r2SCAN+rVV10 predicts that PH₃ on an initially clean, non-crystalline InGaZnO₄ surface (coverage 0.86 per nm², intact) (remark: one small patch, and a learned potential made the glass) has a length of the shortest adsorbate-to-surface P-Zn bond of 2.38 Å and a largest Δr(P–H) upon adsorption of -0.017 Å.